Simulation summary

* ZrTi2Ta2N5 (R3m): LAK mean density of states in a window of roughly ±0.2 eV centred on E_F 0.408 states/eV per atom